## wurtzite ZnO (P63mc), Cu on Zn's site next to interstitial H, charge +1, spin 1/2, about Cs symmetry, nucleus: Zn with 4 O at 1.96 to 1.98 Å, 3.37 Å from the atom with the most spin, mean of 2 alike
PBEsol on HSE06 geometries results
remark: the isotropic part lacks core polarization
⁶⁷Zn Fermi contact parameter a: -2.07 MHz
Zn-67 anisotropic HFCC A_dip (A∥ = A_iso + 2A_dip): 0.45 MHz

## InGaZnO4 (#10), Hf–O complex (Hf_In–O_i), Ga and Zn ordered in rows, charge 0, spin 1/2, on the In site with 6 O at a mean 2.19 Å, about Cs symmetry, nucleus: Zn with 6 O at 2.02 to 2.26 Å, 2.07 Å from the atom with the most spin
r2SCAN on HSE06 geometries results
remark: this charge is never the stable one; the isotropic part lacks core polarization
⁶⁷Zn Fermi contact parameter a: -20.7 MHz
Zn-67 anisotropic HFCC A_dip (A∥ = A_iso + 2A_dip): 0.80 MHz